r²SCAN+rVV10 with HSE06 band edges run on I4/mmm molybdenum disilicide (101)/R-3m Ge4As2Te7 (0001) Schottky contact (remark: this method failed a lab check: a barrier's change between two metals on one substrate) finished: Schottky barrier to the valence band = 0.0965 eV
r²SCAN+rVV10 with HSE06 band edges run on Fm-3m silver (111)/Pca21 zirconia (110) Schottky contact, lattice match 3 (remark: this method failed a lab check: a barrier's change between two metals on one substrate) finished: Schottky barrier to the conduction band = 2.08 eV, Schottky barrier to the valence band = 3.43 eV
r²SCAN+rVV10 run on Fm-3m Ag(111) on Fm-3m K2Pt(110), fit 2 (remark: this method failed a lab check: work of separation) finished: ideal work of separation (W_sep) = 1.11 J/m2
r²SCAN+rVV10 with HSE06 band edges run on F-43m aluminum phosphide (100) on a Fm-3m barium oxide (100) substrate finished: VBO (AlP − BaO) = 1.54 eV, CBO (AlP − BaO) = 0.577 eV
r²SCAN+rVV10 with HSE06 band edges run on R-3c alumina (01-12) on a Pnma SrCaSi (100) substrate, lattice match 2 finished: VBO (Al2O3 − SrCaSi) = -4.60 eV, CBO (Al2O3 − SrCaSi) = 2.75 eV
r²SCAN+rVV10 with HSE06 band edges run on P63/mmc BN(0001) on R-3 ZnPdF6(0001) finished: VBO (BN − ZnPdF6) = 3.08 eV, CBO (BN − ZnPdF6) = 4.70 eV
r²SCAN+rVV10 run on Fd-3m silicon (100) grown on R-3c lanthanum aluminate (01-12), lattice match 3 finished: shortest interatomic distance across the interface = 1.66 angstrom
r²SCAN+rVV10 run on Pmmn copper monotelluride (001) grown on Fm-3m potassium bromide (100) (remark: this method failed a lab check: work of separation) finished: ideal work of separation (W_sep) = 0.215 J/m2
r²SCAN+rVV10 run on Ia-3 silver hexafluoroantimonate (100) grown on R-3m silver indium oxide (01-12) finished: ideal work of separation (W_sep) = 0.728 J/m2, shortest interatomic distance across the interface = 2.35 angstrom, potential step due to the interface dipole = -0.0678 eV
r2SCAN meta-GGA run on cubic BaNbO3 finished: E_f = -3.12 eV per atom
r²SCAN+rVV10 run on Fm-3m titanium nitride (100) grown on P4/nmm barium hydride bromide (001) (remark: this method failed a lab check: work of separation) finished: ideal work of separation (W_sep) = 0.363 J/m2
r²SCAN+rVV10 run on I4/mmm Sr2ZnN2 (001) grown on F-43m indium phosphide (100) finished: ideal work of separation (W_sep) = 1.05 J/m2, shortest interatomic distance across the interface = 2.17 angstrom, potential step due to the interface dipole = -2.83 eV
r²SCAN+rVV10 run on C2/m arsenic telluride (001) grown on Pna21 cadmium diphosphide (100) finished: ideal work of separation (W_sep) = 0.451 J/m2, shortest interatomic distance across the interface = 2.35 angstrom, potential step due to the interface dipole = -0.00804 eV
r²SCAN+rVV10 with HSE06 band edges run on monolayer Mo0.75W0.25Se2 stacked on monolayer platinum diselenide finished: CBO (Mo0.75W0.25Se2 − PtSe2) = 0.327 eV
r2SCAN meta-GGA run on lutetium/a-ZrO2 (remark: a learned potential made the glass; this method failed a lab check: effective work function on HfO₂) finished: gate electrode EWF = 3.63 eV
r²SCAN+rVV10 with HSE06 band edges run on I41/a strontium molybdate (112) on a R-3m RbTmO2 (10-14) substrate (remark: 4f levels left out) finished: VBO (SrMoO4 − RbTmO2) = -1.57 eV, CBO (SrMoO4 − RbTmO2) = -1.50 eV
r²SCAN+rVV10 run on P213 ruthenium monosilicide (110) grown on Fd-3m silicon (110) finished: ideal work of separation (W_sep) = 3.07 J/m2, shortest interatomic distance across the interface = 2.25 angstrom, potential step due to the interface dipole = 0.342 eV
r²SCAN+rVV10 run on Fm-3m copper (100) grown on Pnma calcium titanate (010) (remark: this method failed a lab check: work of separation) finished: ideal work of separation (W_sep) = 1.13 J/m2
r²SCAN+rVV10 with HSE06 band edges run on C2/m zinc metavanadate (201) on a Fm-3m hafnium oxide (111) substrate finished: VBO (ZnV2O6 − HfO2) = -0.444 eV, CBO (ZnV2O6 − HfO2) = -2.29 eV
r²SCAN+rVV10 with HSE06 band edges run on Fm-3m tantalum nitride (100)/Cc gallium(III) selenide (010) Schottky contact (remark: this method failed a lab check: a barrier's change between two metals on one substrate) finished: Schottky barrier to the conduction band = 0.806 eV, Schottky barrier to the valence band = 1.25 eV
r²SCAN+rVV10 run on I4/mcm Ta2Si(101) on P42/nmc ZrO2(001) finished: shortest interatomic distance across the interface = 1.96 angstrom, potential step due to the interface dipole = -0.350 eV
r²SCAN+rVV10 with HSE06 band edges run on P-3m1 ZrS2(0001) on Fd-3m Si(100), fit 2 finished: VBO (ZrS2 − Si) = -0.937 eV, CBO (ZrS2 − Si) = -0.382 eV
r²SCAN+rVV10 run on Fm-3m dirhodium phosphide (100) grown on Fm-3m titanium nitride (100), lattice match 2 finished: ideal work of separation (W_sep) = 3.10 J/m2, shortest interatomic distance across the interface = 2.09 angstrom, contact potential difference Φ(Rh2P) − Φ(TiN) = 1.67 eV
r²SCAN+rVV10 run on Fm-3m TaC(100) on F-43m AgI(100), fit 2 (remark: this method failed a lab check: work of separation) finished: ideal work of separation (W_sep) = 0.721 J/m2